amorphous InGaZnO_x (In/Ga/Zn molar ratio 1/3/6), O atom (of a hydroxyl; neighbours Ga at 1.92 Å (which has 3 O), Zn at 2.09 Å (4 O), Zn at 2.11 Å (4 O); H at 0.984 Å; 0.98 Å from the defect) at an O vacancy holding two H (charge +2; as one H on metal and a hydroxyl; the missing O was bonded to 1 Ga and 3 Zn; nearest metals Ga at 1.6 Å, Zn at 2.1 Å, Zn at 2.1 Å, Zn at 2.6 Å and In at 3.4 Å) by LAK ΔSCF on r2SCAN geometries (remark: a learned potential made the glass; without the cell's charged background, about 0.2 eV higher per unit of positive charge) -> O 1s binding energy relative to the average for oxygen in the defect-free film 2.22 eV
Si4O5N2 on Si(001), O atom (bonded to 2 Si at 1.60 to 1.61 Å with an angle of 164°; 3.5 Å from the defect's centre; 0.6 Å into the amorphous Si4O5N2 from the interface) at a Si dangling bond (backed by three Si, a model of the Pb1 centre) with added SH (charge 0; 0.4 Å into the Si from the interface) in a stack by r2SCAN ΔSCF on HSE06 geometries (remark: atoms' shifts narrowly missed their lab check; one small model of the interface) -> O 1s core-level shift relative to the same atom in the defect-free structure 0.11 eV
slab of GaN with SiO2-covered polar faces, O atom (bonded to 1 Si at 1.58 Å and 1 Ga at 1.85 Å with an angle of 115°; 2.6 Å from the defect's centre; 1.4 Å into the amorphous SiO2 from the interface at the N face (000-1) of GaN) at an O vacancy (charge 0; 1.7 Å into the amorphous SiO2 from the interface at the N face (000-1) of GaN) in a stack by HSE06 ΔSCF (remark: atoms' shifts narrowly missed their lab check; one small model of the interface) -> O 1s core-level shift relative to the same atom in the defect-free structure -0.22 eV
a-HfO2 on monolayer WSe2, O atom (bonded to 2 Hf at 1.95 to 1.99 Å with an angle of 108°; 4.0 Å from the defect's centre; 0.8 Å into the amorphous HfO2 from the interface) at a Se vacancy with added 2 H (charge -1; spin moment 1 μB; 2.0 Å into the monolayer WSe2 from the interface) in a stack by HSE06 ΔSCF on HSE06+D3(BJ) geometries (remark: atoms' shifts narrowly missed their lab check; one small model of the interface; the mean of any spin-split line) -> ΔEB(O 1s) referenced to the average line position inside the a-HfO2 layer without the defect -0.69 eV
non-crystalline In-Zn oxide of metal composition In:Zn = 1:5, O atom (of a hydroxyl; neighbours Zn at 2.03 Å (which has 4 O), In at 2.24 Å (6 O), In at 2.26 Å (5 O); H at 1.011 Å; 1.01 Å from the defect) at interstitial H (charge +1; as a hydroxyl; nearest metals Zn at 2.3 Å, Zn at 2.4 Å, In at 2.5 Å, In at 2.7 Å and Zn at 2.9 Å) by HSE06 ΔSCF on r2SCAN geometries (remark: a learned potential made the glass; without the cell's charged background, about 0.2 eV higher per unit of positive charge) -> O 1s binding energy relative to the average for oxygen in the defect-free film 1.18 eV
HfO2/SiO2 (IL)/Si(110), O atom (bonded to 1 H at 0.98 Å and 2 Si at 1.73 to 1.86 Å; bonded to the added H; 0.8 Å into the amorphous SiO2 from the Si/SiO2 interface at the channel's lower face) at interstitial H (charge +1; 1.5 Å into the amorphous SiO2 from the Si/SiO2 interface at the channel's lower face) in a stack by PBEsol ΔSCF on HSE06 geometries (remark: atoms' shifts narrowly missed their lab check; one small model of the interface) -> O 1s core-electron binding energy (CEBE) minus its mean inside the amorphous SiO2 on the channel's top face without the defect 2.14 eV, initial-state part of the O 1s shift relative to the mean line inside the amorphous SiO2 on the channel's upper face without the defect 2.65 eV, final-state contribution to the O 1s core-level shift, referenced to the mean line in the defect-free amorphous SiO2 on the channel's upper face -0.51 eV
amorphous In3GaZn2O8 with an amorphous Al2O3 overlayer, O atom (bonded to 1 Ti at 1.74 Å, 1 Al at 1.97 Å and 1 In at 2.44 Å; bonded to the added Ti; 0.7 Å into the amorphous In3GaZn2O8 from the interface) at Ti on In's site with added H (charge +2; 1.9 Å into the amorphous In3GaZn2O8 from the interface) in a stack by PBEsol ΔSCF on HSE06 geometries (remark: atoms' shifts narrowly missed their lab check; one small model of the interface) -> O 1s core-level shift relative to the same atom in the defect-free structure 0.84 eV, initial-state contribution to the O 1s core-level shift relative to the same atom without the defect 1.06 eV, final-state relaxation contribution to the O 1s BE shift vs. the same atom with no defect -0.22 eV
(100)-oriented orthorhombic Hf0.5Zr0.5O2 on amorphous SiO2, O atom (bonded to 1 Si at 1.58 Å and 1 Hf at 2.06 Å with an angle of 99°; 6.6 Å from the defect's centre; 0.6 Å into the amorphous SiO2 from the interface) at an O vacancy with added H (charge +1; 0.4 Å into the orthorhombic Hf0.5Zr0.5O2 from the interface) in a stack by HSE06 ΔSCF (remark: atoms' shifts narrowly missed their lab check; one small model of the interface; the alloy is an ordered stand-in; includes a wider rearrangement of the stack) -> O 1s core-level shift relative to the same atom in the defect-free structure 0.12 eV
amorphous Ga-Zn oxide (Ga:Zn = 5:1), O atom (of a hydroxyl; neighbours Ga at 1.84 Å (which has 4 O), Zn at 2.08 Å (4 O); H at 0.981 Å; 0.98 Å from the defect) at interstitial H (charge +1; as a hydroxyl; nearest metals Ga at 2.4 Å, Zn at 2.5 Å, Ga at 3.0 Å, Ga at 3.1 Å and Ga at 3.2 Å) by HSE06 ΔSCF on r2SCAN geometries (remark: a learned potential made the glass; without the cell's charged background, about 0.2 eV higher per unit of positive charge) -> O 1s binding energy relative to the average for oxygen in the defect-free film 1.69 eV
α-cristobalite SiO2(101) with 4.9 Si-H sites per nm², O atom (in HO2; bonded to H and O) of reacted O2 (turned into HO2 (with H from the slab, on Si)), coverage 0.61 per nm² by HSE06 ΔSCF on r2SCAN+rVV10 geometries (remark: not checked against measurements; other products may be lower; less sure, as electrons probably drifted into a level that the hole pulls down) -> O 1s chemical shift referenced to the oxygen atom bonded to 2 H in the free H2O molecule -0.09 eV
amorphous InGaZnO_x (In/Ga/Zn molar ratio 1/3/2), O atom (neighbours Ga at 1.78 Å (which has 4 O), Zn at 1.91 Å (5 O), Zn at 1.93 Å (3 O); 2.75 Å from the defect) at an O vacancy holding one H (charge -1; as H on metal; the missing O was bonded to 2 Ga and 1 Zn; nearest metals Ga at 1.5 Å, Ga at 1.7 Å, Zn at 2.3 Å, Ga at 3.2 Å and Ga at 3.3 Å) by LAK ΔSCF on r2SCAN geometries (remark: not checked against measurements; a learned potential made the glass; metals trap two of the electrons, and in HSE06 such forms are almost never as stable as charge +1; without the cell's charged background, about 0.2 eV higher per unit of positive charge) -> O 1s binding energy relative to the average for oxygen in the defect-free film -0.49 eV
Mo(110)/amorphous SiO2/Mo(110) with an excess of 1.8 O atoms nm⁻², O atom (bonded to 1 B at 1.39 Å, 1 Si at 1.64 Å and 1 Mo at 2.38 Å; bonded to the added B; 2.3 Å into the amorphous SiO2 from the electrode's outer plane) at interstitial B (1.7 Å into the amorphous SiO2 from the electrode's outer plane) in a stack by LAK ΔSCF on r2SCAN geometries (remark: atoms' shifts narrowly missed their lab check; one small model of the interface; the stack has a lower, rebuilt form; includes a wider rearrangement of the stack) -> O 1s core-level shift relative to the same atom in the defect-free structure 2.03 eV
a-Al2O3/bixbyite In2O3(001), O atom (bonded to 1 H at 0.98 Å, 1 Fe at 2.18 Å and 2 In at 2.32 to 2.37 Å; bonded to the added H and Fe; 4.5 Å into the bixbyite In2O3 from the interface) at Fe on In's site with added H (charge +1; spin moment 5 μB; 3.8 Å into the bixbyite In2O3 from the interface) in a stack by HSE06 ΔSCF (remark: atoms' shifts narrowly missed their lab check; one small model of the interface; the mean of any spin-split line) -> core-level O 1s binding-energy shift (relative to the mean line inside the bixbyite In2O3 without the defect) 1.97 eV
amorphous InGaZnO_x (In/Ga/Zn molar ratio 3/1/2), O atom (neighbours Zn at 1.94 Å (which has 4 O), In at 2.08 Å (6 O), In at 2.21 Å (6 O), In at 2.28 Å (6 O); 2.69 Å from the defect) at interstitial H (charge -1; as H on metal; nearest metals In at 1.8 Å, Zn at 2.0 Å, Ga at 2.7 Å, In at 2.8 Å and Zn at 2.9 Å) by LAK ΔSCF on r2SCAN geometries (remark: not checked against measurements; a learned potential made the glass; usually not the lowest form at this charge; includes a lasting rearrangement of the glass; without the cell's charged background, about 0.2 eV higher per unit of positive charge) -> O 1s binding energy relative to the average for oxygen in the defect-free film -0.51 eV
non-crystalline In-Ga oxide of metal composition In:Ga = 1:2, O atom (of those within 4 Å) whose 1s level changes most at an O vacancy holding two H (charge 0) by HSE06 ΔSCF on r2SCAN geometries (remark: not checked against measurements; a learned potential made the glass; some sites include a lasting rearrangement of the glass) -> average O 1s chemical shift from the mean oxygen binding energy in the defect-free film (8 sites) -0.25 eV, minimum ΔEB(O 1s) over 8 sites, referenced to the mean for O in the defect-free film -0.99 eV, O 1s BE shift vs. the defect-free film's O mean (highest of 8 sites) 0.60 eV, 1σ of the O 1s CLS (N = 8 sites) 0.49 eV
amorphous InGaZnO_x (In/Ga/Zn molar ratio 1/1/2), O atom (of a hydroxyl; neighbours Zn at 2.00 Å (which has 4 O), Zn at 2.05 Å (3 O), Zn at 2.05 Å (6 O); H at 0.980 Å; 0.98 Å from the defect) at interstitial H (charge -1; as a hydroxyl; nearest metals Zn at 2.5 Å, Zn at 2.5 Å, Zn at 2.7 Å, Ga at 2.8 Å and In at 3.1 Å) by r2SCAN ΔSCF (remark: a learned potential made the glass; it may ionize in a larger cell; metals trap two of the electrons, and in HSE06 such forms are almost never as stable as charge +1; includes a lasting rearrangement of the glass; without the cell's charged background, about 0.2 eV higher per unit of positive charge) -> O 1s binding energy relative to the average for oxygen in the defect-free film 0.76 eV
MgO with a hydroxylated (111) face carrying bridging OH at an areal density of 13.1 nm⁻², O atom (in C5H5MgO3; bonded to C and O; one of 2 alike) of the adsorbed product of the step O-Mg(C5H5)* + O3 → O-Mg(C5H5O3)* (earlier: MgCp2 binds at O-H and loses Cp as CpH), coverage 1.09 per nm² by r2SCAN ΔSCF on r2SCAN+rVV10 geometries (remark: not checked against measurements; the product may have lower forms; less sure, as electrons probably drifted into a level that the hole pulls down) -> O 1s binding energy minus that of O bonded to O in gaseous O3 -5.60 eV, final-state contribution ΔE_final to the O 1s BE shift from O bonded to a neighboring O in gaseous O3 -1.83 eV
low-density non-crystalline InGaZnO4 (mass density 5.53 g/cm³), O atom (neighbours Ga at 1.86 Å (which has 5 O), Zn at 2.08 Å (5 O), In at 2.25 Å (5 O); 3.36 Å from the defect) at an O vacancy with one H 3.2 Å away (charge -1; as H on metal; the missing O was bonded to 3 In and 1 Ga; the metals nearest to the vacant site are Zn at 1.4 Å, In at 1.8 Å, In at 2.3 Å, Ga at 3.0 Å and Ga at 3.5 Å) by LAK ΔSCF on r2SCAN geometries (remark: not checked against measurements; a learned potential made the glass; metals trap two of the electrons, and in HSE06 such forms are almost never as stable as charge +1; includes a lasting rearrangement of the glass; without the cell's charged background, about 0.2 eV higher per unit of positive charge) -> O 1s binding energy relative to the average for oxygen in the defect-free film -1.28 eV
nitrided SiO2 on 4H-SiC(11-20), O atom (bonded to 2 Si at 1.64 Å with an angle of 122°; 6.2 Å from the defect's centre; 3.8 Å into the amorphous SiO2 from the interface) at interstitial H (charge +1; 0.1 Å into the amorphous SiO2 from the interface) in a stack by r2SCAN ΔSCF on HSE06 geometries (remark: atoms' shifts narrowly missed their lab check; one small model of the interface) -> O 1s core-level shift relative to the same atom in the defect-free structure 0.35 eV
amorphous HfO2 on amorphous SiO2, added O atom (bonded to 4 Hf at 2.09 to 2.29 Å; 1.8 Å into the amorphous HfO2 from the interface) at interstitial O (charge 0; 1.8 Å into the amorphous HfO2 from the interface) in a stack by PBEsol ΔSCF on HSE06 geometries (remark: atoms' shifts narrowly missed their lab check; one small model of the interface; includes a wider rearrangement of the stack; atoms move off their sites) -> ΔEB(O 1s) referenced to the average line position inside the a-HfO2 layer without the defect 0.37 eV, initial-state part of ΔEB(O 1s) w.r.t. the mean EB of interior sites in amorphous HfO2 with the defect absent 0.33 eV, core-hole relaxation contribution to the O 1s chemical shift vs. the defect-free a-HfO2 interior average 0.04 eV
bare β-Si3N4(0001), O atom (bonded to C, and to Si of the surface; O-C 1.33 Å, O-surface Si 1.71 Å; one of 2 alike) of intact adsorbed dicobalt hexacarbonyl tert-butylacetylene, coverage 0.67 per nm² by HSE06 ΔSCF on r2SCAN+rVV10 geometries (remark: not checked against measurements; the surface is metastable, as it has a lower form; partly dissociated, with a bond stretched by over 18%; at best metastable, as a reacted form is lower; a bond of the surface opens; less sure, as electrons probably drifted into a level that the hole pulls down) -> core-level O 1s binding-energy shift (relative to O bonded to C in gaseous CCTBA) -2.00 eV
amorphous InGaZnO_x (In/Ga/Zn molar ratio 1/4/1), O atom (of those within 4 Å) whose 1s level changes most at interstitial H (charge -1) by LAK ΔSCF on r2SCAN geometries (remark: not checked against measurements; a learned potential made the glass; without the cell's charged background, about 0.2 eV higher per unit of positive charge; some sites include a lasting rearrangement of the glass; most sites probably have a lower form) -> average O 1s BE shift for the 4 sites with 1 In and 2 Ga nearest neighbors (vs. the O mean in the defect-free film) -0.53 eV, avg. ΔBE(O 1s) (4 sites bonded to 1 In + 2 Ga + 1 Zn, vs. mean O BE of the defect-free film) -0.24 eV
hexagonal La2O3 (P-3m1), Al on La's site next to interstitial H, charge +1, atom: O with 5 La at 2.42 to 2.80 Å, 3.6 Å from the defect by PBEsol ΔSCF on r2SCAN geometries (remark: such values missed their lab check) -> O 1s core-level shift relative to the same site in the perfect crystal -0.13 eV, O 1s BE shift referenced to the mean over O sites in the pristine host -0.39 eV
amorphous InGaZnO_x (In/Ga/Zn molar ratio 2/2/1), O atom (of a hydroxyl; neighbours In at 2.32 Å (which has 6 O), In at 2.34 Å (5 O), In at 2.35 Å (6 O); H at 0.989 Å; 0.99 Å from the defect) at interstitial H (charge +1; as a hydroxyl; nearest metals In at 2.7 Å, Zn at 2.9 Å, In at 3.0 Å, Zn at 3.0 Å and In at 3.0 Å) by HSE06 ΔSCF on r2SCAN geometries (remark: a learned potential made the glass; includes a lasting rearrangement of the glass; without the cell's charged background, about 0.2 eV higher per unit of positive charge) -> O 1s binding energy relative to the average for oxygen in the defect-free film 0.31 eV